When the reaction Ru(dmbd)(CO)3 → Ru(dmbd)(CO)2* + CO (Ru(dmbd)(CO)3 = tricarbonyl(2,3-dimethylbutadiene)ruthenium) at a full inhibitor layer of (dimethylamino)trimethylsilane (bound by SiMe3(NMe2) + H* → SiC3H9* + C2H7N; 0.7 per nm²) on methylated amorphous SiO$_2$ as a model for SiOCH, with 2.8 Si–CH$_3$ nm⁻² and 1.4 OH nm⁻² (1.45 nm² periodic slab, gas held at 10 Pa) is calculated with transition-state theory on ωB97M-V//r2SCAN+rVV10 (remark: not checked against measurements; from a constrained structure, not a true saddle; one patch of a glass that a learned potential made; the slab may have a lower form; with estimated vibrations), the Arrhenius activation energy for reaction from the adsorbed state (250 °C) is 1.64 eV, the log10 of the first-order rate constant for reaction of the adsorbed species, in s⁻¹, at 250 °C is -2.8 and the base-10 logarithm of the reactive sticking coefficient, 250 °C is -15.9.